Computed values

Ag8NbP7N16 in P-4 by r2SCANh => magnetic moment 0.00 Bohr magnetons per atom
Ca4SiTe2 in Pnma by r²SCAN => crystal density 3.35 g/cm^3, formation energy with respect to competing phases 119 meV atom⁻¹, E_coh 3.72 eV per atom
Ni5Ir2Al5Si3 in R3m by r²SCAN => volume 12.6 Å3/atom
Sr3SiO5 in P4/ncc by r²SCAN => self-trapping energy of the hole polaron 0.78 eV, self-trapped hole (STH) level above Ev 1.91 eV
CoNiSb2 in P-3m1 by r²SCAN => formation energy from the elements -0.14 eV per atom
Ti7WSnO in C2221, (131)-oriented surface by r²SCAN => E_surf 2.11 J m⁻²
Sc3Al2 in P42/mnm by PBEsol => magnetic moment 0.00 Bohr magnetons per atom
YCo2Si2 in I4/mmm by r²SCAN => volume 14.4 Å3/atom
PbO in Pnma by r²SCAN => hydrogenic donor ionization energy ED 17.6 meV, donor Bohr radius 22.0 angstrom, static permittivity εs in the screened Coulomb potential of a point charge 19.1
CaY4AgAlBi in Fmmm by r²SCAN => formation energy from the elements -0.50 eV per atom
K2MnAs2O7 in P-421m by r2SCAN+U => crystal density 3.25 g/cm^3, formation energy with respect to competing phases -11 meV atom⁻¹
I-Cu2WSe4 by r2SCAN+rVV10 => crystal density 6.33 g/cm^3, formation energy with respect to competing phases 6 meV atom⁻¹, E_coh 4.29 eV per atom
KAlO2 in Pna21 by r²SCAN => crystal density 2.80 g/cm^3, formation energy with respect to competing phases 7 meV atom⁻¹, E_coh 5.33 eV per atom
L10 FePd by r²SCAN => modulus of rigidity (G) 73 GPa, E-modulus 193 GPa
Au4HgSb12 in Im-3, (321) surface by r²SCAN => E_surf 0.43 J m⁻²
NiPt2Te2 in R-3m by r²SCAN => volume 19.0 Å3/atom
CuAlSn2As4 in I-4 by HSE06 => calculated bandgap energy 0.61 eV
MnFe4Te4 in C2 by r²SCAN => formation energy from the elements -0.09 eV per atom
ordered CdTe0.8Se0.2 in P3m1, (10-11)-oriented surface by r2SCAN+rVV10 (remark: perhaps lowered by a distortion) => E_surf 0.40 J m⁻²
Cu2HgSiTe3Se in Cm by HSE06 => calculated smallest direct band-gap energy Eg,dir 0.81 eV, calculated Eg (with SOC) 0.56 eV
Ti2Nb4Cd4Al2C3 in R-3m by r2SCAN+rVV10 => magnetic moment 0.00 Bohr magnetons per atom
Ba2SrIn2O6 in I4/mmm, (001)-oriented surface, slab: large by the study of adsorption in HSE06+D4 (starting from r2SCAN's structures) => HSE06-D4 adsorption energy of CO -0.83 eV
KGaGe4Se10 in I-4 by HSE06 => calculated smallest direct band-gap energy Eg,dir 2.87 eV, calculated Eg (with SOC) 2.63 eV
Lu2Mo3O12 in C2/c by r²SCAN => crystal density 6.29 g/cm^3, formation energy with respect to competing phases 8 meV atom⁻¹, E_coh 6.20 eV per atom